First-principles data

Task: estimate the LAK on r2SCAN geometries result for an O atom (bonded to 1 In, 1 Ga and 2 Zn; 2.87 Å from the defect) at an O vacancy holding two H (charge +2; as one H on metal and a hydroxyl; the missing O was bonded to 3 In and 1 Zn; nearest metals In at 2.1 Å, In at 2.1 Å, In at 2.6 Å, Zn at 2.7 Å and Ga at 3.2 Å) in a-InGaZnO<sub>4</sub> obtained at a quenching rate of 3 K ps⁻¹ (remark: such values missed their lab check; a learned potential made the glass).
Answer: electric quadrupole coupling constant C_Q of the O-17 nucleus 2.73 MHz